First-principles data

Ni2Zn3Ge (Fd-3m, no. 227) was studied in r²SCAN, where its first-neighbor distance r(Ni–Ge) equals 2.36 Å and its first-neighbor distance r(Ni–Zn) equals 2.47 Å.
Within r²SCAN, HfZr2NiPd3As4 (Pm, no. 6) is found to have a first-neighbor distance r(Ni–As) of 2.40 Å, a first-neighbor distance r(Pd–As) of 2.45 Å, a first-neighbor distance r(Zr–As) of 2.64 Å and a first-neighbor distance r(Hf–As) of 2.71 Å.
Within r²SCAN+rVV10, Na2ScInI6 (R3, no. 146) is found to have a Sc 3d PDOS per atom integrated over occupied states of 1.6, an In 5s PDOS per atom integrated over occupied states of 1.9, a centroid of the occupied In 5s PDOS (E_VBM = 0) of -2.68 eV, an In 5p PDOS per atom integrated over occupied states of 1.0, an I 5p PDOS per atom integrated over occupied states of 5.4 and a centroid of the occupied I 5p PDOS (E_VBM = 0) of -2.08 eV.
CeOs4As12 (Im-3, no. 204) was studied in r²SCAN, where its net magnetic moment μ equals 0.0 μB/atom.